| Crystal | Case | Method | Remark | Result |
|---|---|---|---|---|
| an adlayer of PF3 on Ni/Si-terminated NiSi(111) | 1.16 nm² cell | optB88-vdW//rev-vdW-DF2 | not checked against measurements; the surface itself rearranges; at best metastable in rev-vdW-DF2; a forced packing, past saturation | E_ads per adsorbate at 6.0 nm⁻² (average, negative = bound) -0.31 eV |
| an adlayer of iPr-dad on Ni(111) | 1.32 nm² cell, iPr-dad: 1,4-diisopropyl-1,4-diazabutadiene | rev-vdW-DF2 | not checked against measurements; a forced packing, past saturation | E_ads per adsorbate at 3.0 nm⁻² (average, negative = bound) -0.82 eV |
| CH3 adlayer on the Si/Ti-terminated C54-TiSi2(131) surface (a < b < c) | A = 1.11 nm² | rev-vdW-DF2 | not checked against measurements; the surface itself rearranges; at best metastable in rev-vdW-DF2 | E_ads per adsorbate at 11.8 nm⁻² (average, negative = bound) -1.64 eV |
| an adlayer of CO on Si-terminated IrSi(011) (axes b < a < c) | 1.57 nm² cell | r2SCAN+rVV10//rev-vdW-DF2 | not checked against measurements; the surface itself rearranges; a forced packing, past saturation | E_ads per adsorbate at 14.0 nm⁻² (average, negative = bound) -0.77 eV |
| NH3/Mo(321) | A = 1.11 nm² | optB88-vdW//rev-vdW-DF2 | - | E_ads per adsorbate at 0.9 nm⁻² (average, negative = bound) -1.19 eV; E_ads per adsorbate at 3.6 nm⁻² (average, negative = bound) -1.01 eV; E_ads per adsorbate at 5.4 nm⁻² (average, negative = bound) -0.91 eV; E_ads per adsorbate at 7.2 nm⁻² (average, negative = bound) -0.78 eV |
| AlCl/Rh(211) | A = 1.07 nm² | r2SCAN+rVV10//rev-vdW-DF2 | not checked against measurements; at best metastable in rev-vdW-DF2; the slab's lower magnetic state isn't used | E_ads per adsorbate at 5.6 nm⁻² (average, negative = bound) -4.49 eV; E_ads per adsorbate at 14.1 nm⁻² (average, negative = bound) -3.56 eV |
| Al-terminated Al3Ta(110) with an adlayer of AlCl | A = 1.4 nm² | RPBE//rev-vdW-DF2 | not checked against measurements; lies above a mixture of thinner and denser layers in rev-vdW-DF2 | E_ads per adsorbate at 2.9 nm⁻² (average, negative = bound) -1.46 eV |
| C6H6/Ru(0001) | A = 1.02 nm² | r2SCAN+rVV10//rev-vdW-DF2 | not checked against measurements | E_ads per adsorbate at 1.0 nm⁻² (average, negative = bound) -2.83 eV; E_ads per adsorbate at 2.0 nm⁻² (average, negative = bound) -2.54 eV; E_ads per adsorbate at 2.9 nm⁻² (average, negative = bound) -2.17 eV |
| Si-terminated CoSi2(111) with an adlayer of CH3 | A = 1.12 nm² | optB88-vdW//rev-vdW-DF2 | not checked against measurements; lies above a mixture of thinner and denser layers in rev-vdW-DF2 | E_ads per adsorbate at 3.6 nm⁻² (average, negative = bound) -2.34 eV |
| AlCl/Cu(111) | A = 0.9 nm² | rev-vdW-DF2 | not checked against measurements; the surface itself rearranges; at best metastable in rev-vdW-DF2 | E_ads per adsorbate at 13.3 nm⁻² (average, negative = bound) -1.71 eV |
| AlF on γ-phase TiAl(110) with Al termination | A = 1.37 nm² | optB88-vdW//rev-vdW-DF2 | not checked against measurements; at best metastable in rev-vdW-DF2 | E_ads per adsorbate at 11.7 nm⁻² (average, negative = bound) -1.83 eV |
| surface-bound P(CH3)3 on the Al-terminated (001) plane of theta-phase CuAl2 | A = 1.46 nm² | optB88-vdW//rev-vdW-DF2 | not checked against measurements | E_ads per adsorbate at 0.7 nm⁻² (average, negative = bound) -1.23 eV; E_ads per adsorbate at 1.4 nm⁻² (average, negative = bound) -1.19 eV; E_ads per adsorbate at 2.1 nm⁻² (average, negative = bound) -1.15 eV; E_ads per adsorbate at 2.7 nm⁻² (average, negative = bound) -1.13 eV |
| NH3/W(110) | A = 1.14 nm² | RPBE//rev-vdW-DF2 | at best metastable in rev-vdW-DF2; the program warned about an electronic state | E_ads per adsorbate at 8.8 nm⁻² (average, negative = bound) 0.01 eV |
| adlayer of cod on Al/Ir-terminated IrAl(110) | 1.79 nm² cell, cod: 1,5-cyclooctadiene | RPBE//rev-vdW-DF2 | not checked against measurements; a forced packing, past saturation | E_ads per adsorbate at 3.9 nm⁻² (average, negative = bound) 1.42 eV; E_ads per adsorbate at 4.5 nm⁻² (average, negative = bound) 2.75 eV |
| an adlayer of C6H6 on Si-terminated hexagonal MoSi2(10-11) | 1.07 nm² cell | optB88-vdW//rev-vdW-DF2 | not checked against measurements; the surface itself rearranges; at best metastable in rev-vdW-DF2; a forced packing, past saturation | E_ads per adsorbate at 3.7 nm⁻² (average, negative = bound) 0.46 eV |
| NiAl(110) slab with Al/Ni termination and a CO adsorbate layer | A = 0.94 nm² | rev-vdW-DF2 | not checked against measurements; a forced packing, past saturation | E_ads per adsorbate at 14.9 nm⁻² (average, negative = bound) -0.60 eV; E_ads per adsorbate at 17.0 nm⁻² (average, negative = bound) -0.34 eV |
| adlayer of chd on Al-terminated RuAl(100) | 1.07 nm² cell, chd: 1,3-cyclohexadiene | r2SCAN+rVV10//rev-vdW-DF2 | not checked against measurements; at best metastable in rev-vdW-DF2; a forced packing, past saturation | E_ads per adsorbate at 4.7 nm⁻² (average, negative = bound) 0.12 eV |
| an adlayer of NO on Ir(111) | 1.03 nm² cell | rev-vdW-DF2 | lies above a mixture of thinner and denser layers in rev-vdW-DF2 | E_ads per adsorbate at 12.6 nm⁻² (average, negative = bound) -1.89 eV; E_ads per adsorbate at 13.6 nm⁻² (average, negative = bound) -1.74 eV |
| Si-terminated Mo5Si3(110) with an adlayer of NH3 | A = 1.01 nm² | RPBE//rev-vdW-DF2 | not checked against measurements; a forced packing, past saturation | E_ads per adsorbate at 6.0 nm⁻² (average, negative = bound) 0.15 eV |
| HfN(100) slab with Hf/N termination and a NH3 adsorbate layer | A = 1.03 nm² | RPBE//rev-vdW-DF2 | not checked against measurements; the program warned about an electronic state | E_ads per adsorbate at 1.0 nm⁻² (average, negative = bound) -0.59 eV; E_ads per adsorbate at 1.9 nm⁻² (average, negative = bound) -0.59 eV; E_ads per adsorbate at 2.9 nm⁻² (average, negative = bound) -0.57 eV; E_ads per adsorbate at 3.9 nm⁻² (average, negative = bound) -0.58 eV; E_ads per adsorbate at 4.9 nm⁻² (average, negative = bound) -0.58 eV; E_ads per adsorbate at 5.8 nm⁻² (average, negative = bound) -0.52 eV |
| adsorbed NH3 layer on Sc/Si-terminated ScSi(010) (lattice constants c < a < b) | A = 1.16 nm² | r2SCAN+rVV10//rev-vdW-DF2 | not checked against measurements | E_ads per adsorbate at 0.9 nm⁻² (average, negative = bound) -1.09 eV; E_ads per adsorbate at 3.4 nm⁻² (average, negative = bound) -1.03 eV |
| adlayer of iPr-dad on Al/Co-terminated CoAl(110) | 1.6 nm² cell, iPr-dad: 1,4-diisopropyl-1,4-diazabutadiene | r2SCAN+rVV10//rev-vdW-DF2 | not checked against measurements; at best metastable in rev-vdW-DF2; a forced packing, past saturation; the energy of spin polarization is rev-vdW-DF2's; the slab's lower magnetic state isn't used | E_ads per adsorbate at 3.1 nm⁻² (average, negative = bound) -0.51 eV |
| an adlayer of C6H6 on Si-terminated tetragonal WSi2(112) | 1.66 nm² cell | RPBE//rev-vdW-DF2 | not checked against measurements; a forced packing, past saturation; lies above a mixture of thinner and denser layers in rev-vdW-DF2 | E_ads per adsorbate at 3.0 nm⁻² (average, negative = bound) 1.26 eV |
| RhAl(110) slab with Al/Rh termination and a CO adsorbate layer | A = 1.01 nm² | optB88-vdW//rev-vdW-DF2 | not checked against measurements | E_ads per adsorbate at 1.0 nm⁻² (average, negative = bound) -1.81 eV; E_ads per adsorbate at 4.0 nm⁻² (average, negative = bound) -1.79 eV; E_ads per adsorbate at 5.9 nm⁻² (average, negative = bound) -1.66 eV; E_ads per adsorbate at 7.9 nm⁻² (average, negative = bound) -1.50 eV; E_ads per adsorbate at 9.9 nm⁻² (average, negative = bound) -1.28 eV; E_ads per adsorbate at 11.9 nm⁻² (average, negative = bound) -1.13 eV |